Calculated properties

* Al2Sn2Se3S (space group Fmm2), -3% axial strain in the [010] direction: r²SCAN density of states within about 0.2 eV of the Fermi level 0.235 states/eV per atom, energy relative to the unstrained cell 2.235 meV/atom, uniaxial stress, positive in tension -1.037 GPa
* C54 TiGe2 (space group Fddd), under biaxial strain of +1% in the (001) plane, other dimensions fixed: optB86b-vdW density of states within about 0.2 eV of the Fermi level 0.376 states/eV per atom, energy relative to the unstrained cell 2.320 meV/atom, mean in-plane stress, positive in tension 2.374 GPa
* NbFeNiSi2 (space group I-4m2): LDA density of states within about 0.2 eV of the Fermi level 0.590 states/eV per atom
* HfTa2CN2 (space group I4mm): PBEsol density of states within about 0.2 eV of the Fermi level 0.290 states/eV per atom, shear modulus (Hill average) 166.1 GPa, Young's modulus (Hill average) 422.9 GPa, elastic constant C11 557.8 GPa, elastic constant C12 308.9 GPa, elastic constant C13 133.4 GPa